DFT results

According to r2SCAN, a (100) slab of IrSi₃Tb in I4mm (IrSi3Tb-terminated, with IrSi3Tb beneath) has a surface energy γ of 1.33 J/m².